DFT-r2SCAN gives Sr8O7(O2) (Immm) a formation energy from the elements of -2.77 eV atom⁻¹.

r2SCAN+rVV10 gives CsKPtTe3 (P-1) a formation energy from the elements of -0.83 eV atom⁻¹.

DFT-r2SCAN predicts that PbGd15O24 (R-3) has a formation energy from the elements of -3.55 eV atom⁻¹.

DFT-r2SCAN predicts that ZnTi2O4F2 (C2) has a formation energy from the elements of -3.07 eV atom⁻¹.

DFT-r2SCAN gives CaAuGa (Pnma) a formation energy from the elements of -0.77 eV atom⁻¹.

DFT-PBEsol predicts that Sc5Mg2Hf2Ga4B16 (R-3m) has a formation energy from the elements of -0.71 eV atom⁻¹.

r2SCAN+D4 predicts that Ra2P (I4/mmm) has a formation energy from the elements of -0.76 eV atom⁻¹.

r2SCAN+rVV10 gives MgSe (P63/mmc) a formation energy from the elements of -1.47 eV atom⁻¹. Experiment gives MgSe (phase not stated) a formation enthalpy of -272.9 kJ/mol.

DFT-r2SCAN predicts that La2Co5Ga2 (R-3m) has a formation energy from the elements of -0.14 eV atom⁻¹.

r2SCAN+rVV10 gives KBe6I13 (R-3) a formation energy from the elements of -0.67 eV atom⁻¹.

DFT-r2SCAN predicts that Y6ScMg22 (R3m) has a formation energy from the elements of -0.05 eV atom⁻¹.

DFT-HSE06 gives Ba16HgPt7O24 (Amm2) a formation energy from the elements of -2.02 eV atom⁻¹.

DFT-r2SCAN predicts that Ca2Al6O11 (Pnnm) has a formation energy from the elements of -3.30 eV atom⁻¹.

r2SCAN+rVV10 gives W2Fe2GaSb (I-42d) a formation energy from the elements of 0.20 eV atom⁻¹.

r2SCAN+rVV10 gives Bi2MgTe4 (C2/m) a formation energy from the elements of -0.44 eV atom⁻¹.

r2SCAN+rVV10 gives NdAgCl4 (P4/nbm) a formation energy from the elements of -2.02 eV atom⁻¹.